DFT results

amorphous In-Ga oxide (In:Ga = 1:2), metal atom (of those within 4 Å) whose 1s level changes most at interstitial H (charge +1) by LAK on r2SCAN geometries (remark: such values missed their lab check, which had only other elements; a learned potential made the glass; some sites aren't minima in HSE06; some sites include a lasting rearrangement of the glass) → size of the quadrupole coupling C_Q of ¹¹⁵In (mean over 11 sites where that is In) 239 MHz, size of the quadrupole coupling C_Q of ¹¹⁵In (lowest of 11 sites where that is In) 143 MHz, size of the quadrupole coupling C_Q of ¹¹⁵In (highest of 11 sites where that is In) 422 MHz, scatter (1σ) of the size of the quadrupole coupling C_Q of ¹¹⁵In (over 11 sites where that is In) 86 MHz, size of the quadrupole coupling C_Q of ¹¹⁵In (mean over the 3 sites where it's bonded to 5 O) 205 MHz, size of the quadrupole coupling C_Q of ¹¹⁵In (mean over the 7 sites where it's bonded to 6 O) 249 MHz
amorphous 3:1:1 indium-gallium-zinc oxide, metal with a share of the trapped electrons at interstitial H (charge -1; with two electrons trapped on metals) by HSE06 on r2SCAN geometries (remark: such values missed their lab check, which had only other elements; a learned potential made the glass; most sites may ionize in a larger cell; some sites aren't minima in HSE06; most sites include a lasting rearrangement of the glass; most sites are probably less stable than at charge +1) → size of the quadrupole coupling C_Q of ¹¹⁵In (mean over the 9 sites where it's bonded to 5 O) 198 MHz
amorphous In-Ga-Zn oxide (In:Ga:Zn = 3:2:1), nearest metal to an H on metal at interstitial H (charge -1) by LAK on r2SCAN geometries (remark: such values missed their lab check, which had only other elements; a learned potential made the glass; some sites aren't minima in HSE06; some sites include a lasting rearrangement of the glass; most sites probably have a lower form) → size of the quadrupole coupling C_Q of ¹¹⁵In (mean over 16 sites where that is In) 278 MHz, size of the quadrupole coupling C_Q of ¹¹⁵In (lowest of 16 sites where that is In) 179 MHz, size of the quadrupole coupling C_Q of ¹¹⁵In (highest of 16 sites where that is In) 468 MHz, scatter (1σ) of the size of the quadrupole coupling C_Q of ¹¹⁵In (over 16 sites where that is In) 96 MHz, size of the quadrupole coupling C_Q of ¹¹⁵In (mean over the 5 sites where it's bonded to 4 O and 1 H) 308 MHz, size of the quadrupole coupling C_Q of ¹¹⁵In (mean over the 10 sites where it's bonded to 5 O and 1 H) 273 MHz
amorphous 4:1:1 indium-gallium-zinc oxide, metal atom (of those within 4 Å) whose 1s level changes most at interstitial H (charge +1) by HSE06 on r2SCAN geometries (remark: such values missed their lab check, which had only other elements; a learned potential made the glass; some sites aren't minima in HSE06; some sites include a lasting rearrangement of the glass) → size of the quadrupole coupling C_Q of ¹¹⁵In (mean over 22 sites where that is In) 224 MHz, size of the quadrupole coupling C_Q of ¹¹⁵In (lowest of 22 sites where that is In) 83 MHz, size of the quadrupole coupling C_Q of ¹¹⁵In (highest of 22 sites where that is In) 365 MHz, scatter (1σ) of the size of the quadrupole coupling C_Q of ¹¹⁵In (over 22 sites where that is In) 75 MHz, size of the quadrupole coupling C_Q of ¹¹⁵In (mean over the 10 sites where it's bonded to 5 O) 260 MHz, size of the quadrupole coupling C_Q of ¹¹⁵In (mean over the 12 sites where it's bonded to 6 O) 195 MHz
amorphous In-Ga-O with In:Ga = 1:5, metal with a share of the trapped electrons at an O vacancy (charge 0) by DFT (r2SCAN) (remark: such values missed their lab check, which had only other elements; a learned potential made the glass; some sites include a lasting rearrangement of the glass) → size of the quadrupole coupling C_Q of ¹¹⁵In (mean over 11 sites where that is In) 294 MHz, size of the quadrupole coupling C_Q of ¹¹⁵In (lowest of 11 sites where that is In) 185 MHz, size of the quadrupole coupling C_Q of ¹¹⁵In (highest of 11 sites where that is In) 395 MHz, scatter (1σ) of the size of the quadrupole coupling C_Q of ¹¹⁵In (over 11 sites where that is In) 68 MHz, size of the quadrupole coupling C_Q of ¹¹⁵In (mean over the 7 sites where it's bonded to 4 O) 293 MHz, size of the quadrupole coupling C_Q of ¹¹⁵In (mean over the 3 sites where it's bonded to 5 O) 291 MHz